DFT results

Ni8Te (I4/mmm)
functional: r2SCAN
remark: doubtful: two programs disagree under PBEsol
formation energy: 0.06 eV/atom

GaInPt4Y2 (P-3m1)
functional: SevenNet-l3i5 (machine-learned potential)
formation energy: -1.01 eV/atom

CoFe2Ni4 (I4/mmm)
functional: MACE-MPA-0 (machine-learned potential)
formation energy: 0.00 eV/atom

VCuAl (P4/nmm)
functional: PET-OMAD-S (machine-learned potential)
formation energy: -0.19 eV/atom

Ir2MgZn6 (R-3m)
functional: HSE06
remark: doubtful: it includes the strain energy of another functional's geometry
formation energy: -0.23 eV/atom

Nb5ScTa3 (Imm2)
functional: r2SCAN
formation energy: 0.08 eV/atom

AgPdZr (I4mm)
functional: PBEsol
formation energy: -0.49 eV/atom

LaPTe (Pnma)
functional: HSE06
remark: doubtful: it includes the strain energy of another functional's geometry
formation energy: -1.40 eV/atom

F8PdPt (Imm2)
functional: HSE06
formation energy: -1.27 eV/atom

C4GePbSi14 (P1)
functional: LDA
remark: doubtful: it includes the strain energy of another functional's geometry
formation energy: 0.31 eV/atom

Ag2Nb2SeS5 (Cm)
functional: PET-OMAD-S (machine-learned potential)
formation energy: -0.71 eV/atom

AgAlCu3Ti (Amm2)
functional: r2SCAN
formation energy: -0.12 eV/atom

Ba4PSn (P4/mmm)
functional: HSE06
remark: doubtful: it includes the strain energy of another functional's geometry
formation energy: -0.79 eV/atom

Al2GaN3Zr6 (C2/m)
functional: r2SCAN
formation energy: -1.18 eV/atom

CN3Nb2W2 (P3m1)
functional: HSE06
formation energy: -0.69 eV/atom

GaIn8Pt3 (Pm-3m)
functional: rev-vdW-DF2
remark: doubtful: it includes the strain energy of another functional's geometry
formation energy: -0.31 eV/atom

Mg2MnPd3 (P-3m1)
functional: SevenNet-l3i5 (machine-learned potential)
remark: not the ground state
formation energy: -0.57 eV/atom

Br12Cs3Pb4Rb (Im-3m)
functional: PBEsol
formation energy: -1.39 eV/atom

Ge2SiTi3Zr3 (P-62m)
functional: r2SCAN
formation energy: -0.86 eV/atom

HfSe2 (R-3m)
functional: SCAN+rVV10
formation energy: -1.46 eV/atom

In3GaP2Sb2 (R3m)
functional: PET-MAD-S 1.6 (machine-learned potential)
formation energy: -0.28 eV/atom

Ba2Ga6GeSi (Amm2)
functional: PET-OMat-S (machine-learned potential)
formation energy: -0.37 eV/atom

F6MgZn2 (P-31m)
functional: vdW-DF3-opt2
remark: doubtful: it includes the strain energy of another functional's geometry
formation energy: -2.84 eV/atom

Td-Te2W
functional: HSE06+D3(BJ)
formation energy: -0.14 eV/atom
expt.: formation enthalpy -38 kJ/mol (single crystal, 298.15 K, fluorine combustion calorimetry)